1. gas-phase reaction ScCp2(NHMe) → ScCp2 + NHMe: ωB97M-V//PBE0-D3(BJ) (remark: not checked against measurements) DH_298 (bond dissociation enthalpy) 351.6 kJ mol⁻¹, ΔG (298 K, 1 bar) 292 kJ mol⁻¹, ΔG (500 K, 1 bar) 253 kJ mol⁻¹, ΔG (700 K, 1 bar) 214 kJ mol⁻¹
2. gas-phase reaction CaCl2 → CaCl + Cl: PBE0-D3(BJ) (remark: not checked against measurements) DH_298 (bond dissociation enthalpy) 475.1 kJ mol⁻¹, reaction entropy at 298 K and 1 bar 117 J/(mol K)